First-principles data

r2SCAN+U run on Ca3Cu3P4O16 (#14) finished: net moment = 0.04 μB per atom
DFT (r2SCAN) run on YMg3Zn8 (R3m) finished: bulk modulus = 74 GPa
hybrid DFT (HSE06) run on CoTl2GeO6 (#146) finished: calculated least direct gap = 0.99 eV, calculated band gap with spin-orbit coupling = 0.98 eV
hybrid DFT (HSE06) run on MnFr2Se2 (#72) finished: calculated band gap = 2.67 eV
DFT (r2SCAN) run on TaNiRuCu (Pmmm) finished: bulk modulus = 241 GPa
DFT (r2SCAN) run on Ag2YbGd (#225) finished: wavelength (dip in reflectance) = 550 nm, reflectance (dip in reflectance) = 42 %
DFT (r2SCAN) run on Au6GaAl (I4/mmm) finished: unscreened plasma energy of free electrons = 7.59 eV, least unscreened plasma energy over polarisations = 6.80 eV, plasmonic quality −ε1/ε2 at 633 nm = 1.2, sunlight absorbed by an opaque piece = 25 %, daylight through a 10 nm film = 36 %, width of hyperbolic range = 0.00 eV
r2SCAN+rVV10 run on Ni2NbTe3 (#11) finished: energy of formation = -0.42 eV per atom